methylated amorphous SiO2 (a model of SiOCH), with 2.8 Si-CH3 and 1.4 OH per nm², reaction O-H* + HfI4 → O-HfI3* + HI, 1.45 nm² cell, gas at 10 Pa by transition-state theory on HSE06-D3(BJ)//r2SCAN+rVV10 (remark: r2SCAN+rVV10 missed its lab check on sticking probabilities; one patch of a glass that a learned potential made; the slab may have a lower form) → log10 of the net rate per site in s⁻¹, ignoring competing reactions (150 °C) 4.0, log10 of the net rate per site in s⁻¹, ignoring competing reactions (250 °C) 3.9, log10 of the net rate per site in s⁻¹, ignoring competing reactions (350 °C) 3.7, log10 of the net rate per site in s⁻¹, ignoring competing reactions (450 °C) 3.3
a-Si3N4 (NH2: 4.3 nm⁻², NH: 4.3 nm⁻²) after Mo(cht)(CO)3(g) → Mo(cht)(CO)2(ads) + CO(g), reaction Mo(cht)(CO)2* + H2 → MoH(cht)(CO)2* + H* (with that H on an atom that held the fragment), 1.16 nm² supercell, gas pressure 10 Pa by transition-state theory on optB88-vdW//r2SCAN+rVV10 (remark: not checked against measurements; a lower path may exist; its edge-sharing tetrahedra may be unusually reactive; one patch of a glass that a learned potential made; other bonds change too; the adsorbed and transition states count from slightly different forms of the surface; the product can fall back, so it assumes a further step that takes 1 s; the reference surface relaxed to a lower form; the slab has a lower form; with estimated vibrations) → log10 of the net rate per site in s⁻¹, ignoring competing reactions (150 °C) -18.7, log10 of the net rate per site in s⁻¹, ignoring competing reactions (250 °C) -17.2, log10 of the net rate per site in s⁻¹, ignoring competing reactions (350 °C) -16.2, log10 of the net rate per site in s⁻¹, ignoring competing reactions (450 °C) -15.5